Calculated properties

amorphous ternary oxide containing gallium and zinc in a mole ratio of 1 to 2, Zn atom (neighbours O at 1.92, 1.94, 2.03 and 2.14 Å; H at 1.83 Å; nearest metal Zn at 2.79 Å; 1.83 Å from the defect) at interstitial H (charge 0; as H on metal; nearest metals Zn at 1.7 Å, Zn at 1.8 Å, Zn at 1.9 Å, Zn at 2.8 Å and Zn at 3.5 Å) by LAK on r²SCAN geometries (remark: a learned potential made the glass; the structure isn't a minimum in HSE06; the isotropic part lacks core polarization; this form is never the stable one in HSE06) -> isotropic ⁶⁷Zn hyperfine coupling -6.9 MHz, principal ⁶⁷Zn hyperfine value (smallest in size) 1.7 MHz, principal ⁶⁷Zn hyperfine value (middle in size) -7.9 MHz, principal ⁶⁷Zn hyperfine value (largest in size) -14.6 MHz
otherwise bare InP(001)-(2×4) with surface heterodimers, reaction C2H5* → H* + C2H4(g) (β-hydride elimination; the group's β H atom goes to a surface P atom that is bonded to its site) at the two atoms of one dimer (In-C2H5 and bare P), 2.77 nm² slab cell by transition-state theory on RPBE//r²SCAN+rVV10 (remark: not checked against measurements) -> log10 of the rate constant of crossing the barrier in s⁻¹ (400 °C) 4.1, log10 of the rate constant of crossing the barrier in s⁻¹ (550 °C) 5.6, log10 of the rate constant of crossing the barrier in s⁻¹ (700 °C) 6.7
bond-switch-generated a-SiO2 of normal density, one Kr atom, TS geometry at one supercell's bottleneck, ringed by 7 Si and 7 O atoms and centred 2.3 Å from the nearest atom of the empty host, with a closest Kr–O contact of 2.68 Å by r²SCAN+rVV10 (remark: the glass is a bond-switching model) -> harmonic wavenumber of the guest with the glass held still (highest mode) 180 cm-1, harmonic wavenumber of the guest with the glass held still (2nd highest mode) 150 cm-1
Rh2Si-terminated MnP-type RhSi(101) / 4 atomic planes of hcp Ru(0001) / Rh2Si-terminated MnP-type RhSi(101) junction, listed from the bottom up, matched at 3:12:3 surface cells, strained by up to 2.8%, close-packed rows parallel, the two leads twinned by LAK + Landauer transport (remark: the same calculation in r2SCAN missed its lab check on sharp joins of pure metals; an idealized interface; may not be converged; sensitive to the cell, as the crystal has few channels) -> specific resistance 11.7 fΩ m², mean electron reflection probability 68.8 %, Landauer conductance per area 0.05890 ×10¹⁵ S/m²
near-interfacial oxygen vacancy in the Si4O5N2/Si(001) system, 0.3 Å into the amorphous Si4O5N2 from interface 1, total charge 0, reaction: Si-Si + HCl → Si-Cl + H-Si by HSE06 + transition-state theory with a kT/h prefactor (remark: one path at one site in one model; not checked against measurements) -> log10 of the zero-point-corrected forward rate per second (at 125 °C) -8.6, log10 of the zero-point-corrected forward rate per second (at 400 °C) 0.4, log10 of the zero-point-corrected reverse rate per second (at 125 °C) -7.6, log10 of the zero-point-corrected reverse rate per second (at 400 °C) 1.0
InGaZnO4 (amorphous, low density, 5.24 g/cm³), Zn atom (with a share of the trapped electrons; neighbours O at 1.91 and 1.97 Å; nearest metal In at 2.63 Å; 1.79 Å from the defect) at an O vacancy (charge 0; the missing O was bonded to 1 In and 3 Zn; nearest metals Zn at 1.8 Å, In at 1.9 Å, Zn at 2.3 Å and Zn at 2.7 Å) by r²SCAN ΔSCF (remark: not checked against measurements; a learned potential made the glass) -> core-level Zn 2p binding-energy shift (relative to its element's mean in the defect-free film) 0.42 eV
bare Mo(110) surface, surface Mo atom (bonded to 10 Mo, and to 2 C of the adsorbate; level with the adsorbate-free surface's top heavy atom; one of 2 alike) beside reacted C2H4 (split into C2H2 (on Mo) and 2 × H (on Mo)), adsorbed at an areal density of 0.89/nm² by RPBE ΔSCF on r²SCAN+rVV10 geometries (remark: other products may be lower) -> core-level Mo 3d5/2 binding energy (from the Fermi level, calibrated to one measured line) 227.73 eV, core-level Mo 3d5/2 binding-energy shift (relative to the substrate's own line) -0.17 eV
gas-phase reaction AlHBr2 → AlBr2 + H by r²SCAN-D4//PBE0-D3(BJ) (remark: not checked against measurements) -> reaction enthalpy at 298 K 327.0 kJ/mol
pristine Ru(0001), reaction Hf(OtBu)4 → C16H35HfO4* + H* (by C-H scission; Hf(OtBu)4 = tetrakis(tert-butoxo)hafnium) at a full inhibitor layer of bis(dimethylamino)dimethylsilane (bound by SiMe2(NMe2)2 → SiC6H17N2* + ½ H2; 1.9 per nm²), less one molecule per cell,, lateral cell area: 1.57 nm² by r²SCAN+rVV10 -> reacting C-H distance at the transition state 1.56 Å, reacting H-Ru distance at the transition state 1.68 Å, reacting C-Ru distance at the transition state 2.29 Å
a shorted capacitor of wurtzite AlN (0001) between Ag(110) electrodes, 8 cation planes thick, fcc Ag strained to fit the film, abrupt single-domain model, at the interface that the polarization points away from by r²SCAN+rVV10 (remark: not checked against measurements; the electrode is strained by up to 7.0%; an electrode reconstructed) -> distance from the film's outermost cations to the electrode's first plane 2.66 Å, buckling of the electrode's first plane 0.28 Å, Bader charge of the nearer half of the electrode 2.80 e/nm², mean Bader charge of the film's outermost N -2.09 e, greatest height of the film's N beyond its outermost cations 0.57 Å
H-covered Si(001)-(2×1) with rebonded SB step edges, apart from the reacting sites, reaction GeH3SiH3(g) → GeH3* + SiH3* (dissociative adsorption) at two neighbouring rebonded atoms at a step's foot (bare Si and bare Si), 4.73 nm² slab cell by HSE06-D3(BJ)//r²SCAN+rVV10 (remark: not checked against measurements; other bonds change too; the product isn't quite the equation's) -> reaction energy (from the separated reactants to the product) -1.62 eV
Ga2O3 with an amorphous structure, 14 O atoms (those within 4 Å of the defect) at an O vacancy (charge +2; the missing O was bonded to 3 Ga; nearest metals Ga at 2.0 Å, Ga at 2.1 Å, Ga at 2.7 Å, Ga at 3.0 Å and Ga at 3.0 Å) by DFT (r2SCAN) (remark: not checked against measurements; a learned potential made the glass; without the cell's charged background, about 0.2 eV higher per unit of positive charge) -> mean initial-state O 1s binding-energy shift (relative to the same atoms without the defect) 0.27 eV